Simulation summary

Task: estimate the r²SCAN result for MoTiGe2 [P-6m2, no. 187] ((0001)-plane biaxial strain: +0.8%).
Answer: volume 16 Å³/atom